Calculated properties

With rev-vdW-DF2, we obtain for Rh(CH2CHCH2)(CO)2 adsorbed on Si-terminated MnP-type RhSi(011) (axes b < a < c) precovered with 7.6 CH3 per nm² (1.58 nm² cell) (remark: the layer rearranges into a higher form than its reference, and a lower one may exist; the search may have missed a lower arrangement of the layer) a max. C-O bond length (adsorbate) of 1.20 Å.